Q: What does HISS give for a missing C atom next to a B substitutional on Si in 4H-SiC (at the hexagonal C site and the quasi-cubic Si site, total magnetic moment 0 μB (charge +1) and 1 μB (charge 0), metastable state of charge +1) (remark: such values missed their lab check)?
A: The 0 K emission peak width (FWHM) for capture of a CBM electron by the +1 charge state is 0.36 eV and the FWHM at 0 K of the luminescence from hole capture by a centre of charge 0 is 0.40 eV.

Task: estimate the PBEsol ΔSCF on r2SCAN+rVV10 geometries result for a surface Rh atom (bonded to 9 Rh, and to W of the adsorbate; level with the adsorbate-free surface's top heavy atom) beside reacted WCl6 (split into Cl5W (on Rh) and Cl (on Rh)) on clean (111) surface of rhodium (coverage 1.01 × 10¹⁴ cm⁻²) (remark: its lab check passed, but had no case like this; other products may be lower).
Answer: Rh 3d5/2 core-level binding energy (CLBE, Fermi-level reference, aligned to one measured peak) 307.19 eV and Rh 3d5/2 binding energy shift relative to the substrate peak -0.03 eV

Q: What does HISS give for interstitial H near the interface of SiO2 with the polar 4H-SiC faces, (0001) and (000-1) (1.6 Å into the amorphous SiO2 from interface 1, the Si face, (0001), of 4H-SiC against SiO2, bonded to 1 O at charge +1, bonded to 1 Si at charge -1) (remark: one site in one model; one charge is only metastable; the H stays a proton, with its electrons on the stack's own atoms; the same calculation in HSE06 missed its lab check)?
A: The position of the +1/0 charge transition level relative to the valence-band maximum of 4H-SiC is 3.72 eV.

Q: What does r2SCAN+rVV10 give for pseudomorphic Cu on Rh(111) (2 monolayers) (remark: the slab's magnetism may be an artefact)?
A: The WF is 4.56 eV, the shortest bond from the contact layer to a substrate Rh atom is 2.61 Å, the first-layer Bader charge per atom is 0.11 e, the absolute value of the Hirshfeld-projected spin moment per atom, top layer is 0.00 μ_B and the d-band center of the topmost atomic layer (E_F = 0) is -2.38 eV.

Q: What does DFT (r2SCAN) give for P substituting for Al at the coincidence interface of Al3Sc(111) with O-terminated α-quartz SiO2(0001) (substituting on the most compressed Al site, one solute atom per 0.87 nm², matched at 3:4 surface cells, rotated by 30°, SiO2 strained by 1.7% and 1.7%) (remark: not checked against measurements; an idealized interface, with no sites tried inside the SiO2; the partner has distorted; a lower structure may exist; the solute relaxes over 1 Å off that site)?
A: The ΔE_seg from a substitutional site in bulk Al3Sc (negative = attractive) is -1.91 eV.

Q: What does PBE0-D3(BJ)//ωB97X-D3(BJ) give for gaseous WF3(OH) (name: trifluoro(hydroxo)tungsten) (remark: not checked against measurements)?
A: The vertical IE is 9.01 eV, the adiabatic IE is 8.11 eV, the vertical first electron affinity is 0.84 eV, the adiabatic electron affinity is 1.47 eV and the first VDE of the corresponding monoanion is 2.01 eV.

Q: What does HSE06 ΔSCF on r2SCAN+rVV10 geometries give for a C atom (bonded to 3 H and C) of intact adsorbed BuPO3H2 on dehydrated a-SiO2 (strained, exposed Si sites, 1.4 free OH nm⁻²) (coverage 0.69 × 10¹⁴ cm⁻²) (remark: its lab check passed, but had no case like this; one small patch, and a learned potential made the glass; the surface is metastable, as it has a lower form; at best metastable, as a reacted form is lower)?
A: The C 1s BE (vs. E_vac of the adsorbate-free surface, one-point calibration to experiment) is 290.86 eV.

Task: estimate the PBEsol (partly with r2SCAN force constants) + T-matrix and Boltzmann transport result for H on N's site in wurtzite InN (P63mc) (charge +2, no free-carrier scattering, 1e20 defects/cm³) (remark: the same calculation in r2SCAN missed its lab check on dopants that give free carriers; the host's gap nearly or wholly closes in this functional; rough, as an atom is too loosely held to be harmonic).
Answer: average mass-only phonon-defect scattering rate at 0.5 THz 0.00027 ns⁻¹, average mass-only phonon-defect scattering rate at 1 THz 0.0041 ns⁻¹, average mass-only phonon-defect scattering rate at 1.5 THz 0.020 ns⁻¹, average mass-only phonon-defect scattering rate at 2 THz 0.065 ns⁻¹, average mass-only phonon-defect scattering rate at 3 THz 0.38 ns⁻¹ and average mass-only phonon-defect scattering rate at 4 THz 0.28 ns⁻¹

Q: What does RPBE ΔSCF on r2SCAN+rVV10 geometries give for a surface Ru atom (bonded to H and 9 Ru, and to C of the adsorbate; level with the adsorbate-free surface's top heavy atom; one of 4 alike) beside intact adsorbed Mo(C6H6)2 on bare Ru(0001) (coverage 0.99 per nm²) (remark: its lab check passed, but had no case like this; partly dissociated, with a bond stretched by over 18%; at best metastable, as a reacted form is lower)?
A: The Ru 3d5/2 core-level binding energy (CLBE, Fermi-level reference, aligned to one measured peak) is 279.67 eV and the Ru 3d5/2 binding energy shift relative to the substrate peak is -0.33 eV.

Task: estimate the r2SCAN+rVV10 result for one Ar atom in hydrogenated amorphous carbon (a-C:H, 36 at.% H, C96H54 cell) (saddle point at a single cell's diffusion bottleneck, whose center is 1.6 Å from the closest atom of the guest-free glass, closest contact d(Ar–H) = 2.04 Å) (remark: the glass is a bond-switching model).
Answer: ω_harm of the guest (highest mode, fixed host) 280 cm-1 and rigid-host harmonic frequency ω of guest mode 2 (in descending order of frequency) 250 cm-1

Q: What does r2SCAN+rVV10 give for an N atom (in N2, which has no bond to the surface; bonded to N; one of 2 alike) of reacted N2O (split into N2 (with no bond to the surface) and O (on Si)) on dimerized (100) surface of Si0.5Ge0.5 with (2×1) periodicity and one hydrogen atom adsorbed on each dimer atom (coverage 0.82 × 10¹⁴ cm⁻²) (remark: one random arrangement of the alloy; other products may be lower)?
A: The bonded N–N distance is 1.09 Å and the height above the topmost non-hydrogen atom of the adsorbate-free surface is 3.0 Å.

Q: What does DFT (r2SCAN) give for an O atom (bonded to 4 In; 2.89 Å from the defect) at an O vacancy holding two H (charge +2; as one H on metal and a hydroxyl; the missing O was bonded to 4 In; nearest metals In at 2.0 Å, In at 2.1 Å, In at 2.4 Å, In at 2.6 Å and In at 3.5 Å) in amorphous oxide of In and Zn in the atomic ratio 1:1 (remark: not checked against measurements; a learned potential made the glass; without the cell's charged background, about 0.2 eV higher per unit of positive charge; with the core hole its sign may differ)?
A: The initial-state ΔBE(O 1s) vs. the O mean in the defect-free film is -0.05 eV and the ΔE_B(O 1s, initial state) with respect to the same site in the defect-free cell is -0.02 eV.

Task: estimate the r2SCAN+rVV10 result for zincblende AlN with 25% Y cation substitution (fully relaxed Al36Y12N48 supercell, one special quasi-random structure).
Answer: effective coordination number of aluminum 4.0, mean bond distance of Al to its bonded neighbours 1.917 Å, effective coordination number of yttrium 4.0, mean bond distance of Y to its bonded neighbours 2.212 Å, effective coordination number of nitrogen 3.5 and mean bond distance of N to its bonded neighbours 1.945 Å

Task: estimate the DFT (PBEsol) result for wurtzite-type AlN with magnesium substituted on 8.33% and titanium on 8.33% of the cation sites ((0001) epitaxial film, +3% biaxial strain, alloy modeled by one Al40Mg4Ti4N48 SQS) (remark: not checked against measurements).
Answer: clamped static relative permittivity perpendicular to the c axis 9.74 and clamped static relative permittivity along the c axis 13.36

Task: estimate the DFT (r2SCAN) result for the (41-52) twinning boundary in the WC-type phase of WC (remark: not checked against measurements).
Answer: W_sep (work of separation) 4.45 J/m²

Q: What does harmonic transition-state theory on rev-vdW-DF2 give for the reaction C2* → 2 C* on Si-terminated IrSi(011) (axes b < a < c) (remark: this method missed its lab check on barriers; a lower path, on which other bonds change too, may exist)?
A: The log10(k_f/s⁻¹) at 200 °C is -12.8, the log10(k_f/s⁻¹) at 300 °C is -8.3, the log10(k_f/s⁻¹) at 400 °C is -5.1 and the log10 of the reverse rate constant in s⁻¹ at 300 °C, per site at unit coverages is 4.1.